## BaTeSe2 in P4mm
HSE06 results
theoretical band gap: 0.0 eV

## YNi4ZnSn2 in R-3m, (11-20) surface, 10.5 Å film
LDA results
theoretical band gap: 0.0 eV

## Au₂Sn in #139, (100) face, 13.0 Å thin film
HSE06 results
theoretical band gap: 0.0 eV

## Zr₂Ga in #194, (10-10) face, 8.3 Å thin film
HSE06 results
theoretical band gap: 0.0 eV
experimental value: bulk Zr2Ga (C16, I4/mcm): band gap = 0 eV (a metal, no gap)

## GaAl₂BP₄ in #156, (11-20) face, 5.5 Å thin film
HSE03 results
theoretical band gap: 0.8 eV

## ZrVSe₄ in #4, (100) face, 11.1 Å thin film
HSE06 results
theoretical band gap: 0.0 eV

## NiSn in #194, (10-10) face, 13.6 Å thin film
HSE06 results
theoretical band gap: 0.0 eV

## Y₅PdCu₄ in #123, (110) face, 9.7 Å thin film
HISS results
theoretical band gap: 0.0 eV

## WMo₂Si₆ in #69
PBEsol+DMFT results
theoretical band gap: 0.0 eV

## MnFe₂Ge, (110)-cut slab, roughly 8 Å in thickness, outermost Fe sites occupied by Co
HSE06 results
theoretical band gap: 0.0 eV

## Fr₃Sb in #139
HSE06 results
theoretical band gap: 0.5 eV

## Au₂AgZn in #166
r2SCAN+SOC results
theoretical band gap: 0.0 eV